crystal; case; theory; remark; result
interstitial H near the interface of Al2SiO5 on GaN(0001); 2.8 Å into the amorphous Al2SiO5 from interface 2, the N face, (000-1), of GaN against Al2SiO5, bonded to 1 O at charge +1, bonded to 1 Al at charge -1; r2SCAN; "one site in one model; one charge is only metastable; its depth differs with its charge; the same calculation in HSE06 missed its lab check"; "(+1/0) charge transition level above the VBM of GaN 4.77 eV; (+1/-1) charge transition level above the VBM of GaN 2.85 eV"
interfacial N dangling bond backed by three Ga, with F added, in Al2O3/GaN(0001); 1.3 Å from the Al2O3/N-face GaN(000-1) interface (interface 2), on the GaN side; TASK; "one site in one model; a lower structure may be missing; the passivant doesn't stay bonded at the defect; the defect moves or rebonds away from this site; the same calculation in HSE06 missed its lab check"; (0/-1) charge transition level above the VBM of GaN 0.45 eV